TlSc4S3 in P6_3/mmc
functional: the bands' velocities (r2SCAN, with PBEsol's spin-orbit correction)
unscreened free-carrier plasma energy (r2SCAN meta-GGA, any SOC correction included): 2.89 eV

Ag4Au3 in Immm
functional: the bands' velocities (r2SCAN, with PBEsol's spin-orbit correction)
unscreened free-carrier plasma energy (r2SCAN meta-GGA, any SOC correction included): 7.77 eV

Cu3HfTe4 in P-43m
functional: the bands' velocities (r2SCAN, with PBEsol's spin-orbit correction)
unscreened free-carrier plasma energy (r2SCAN meta-GGA, any SOC correction included): 2.17 eV